Computed values

wurtzite AlAs (space group P63mc) / DFT-HSE06 (remark: doubtful: it includes the strain energy of another functional's geometry) / energy relative to the zinc blende structure 5.59 meV/atom
SiGe (space group Pmma) / WC (remark: doubtful: it includes the strain energy of another functional's geometry) / energy relative to the zinc blende structure -4.08 meV/atom
B1 ZnTe / RPA@r2SCAN / energy relative to the zinc blende structure 337.2 meV/atom
hexagonal GaP / DFT-r2SCAN / energy relative to the zinc blende structure 9.77 meV/atom